{"formula": "monoclinic Sr₂ZrVO₆", "sg": "No. 14", "xc": "r2SCAN+U", "energy above hull [meV/atom]": 21, "density [g/cm³]": 5.41}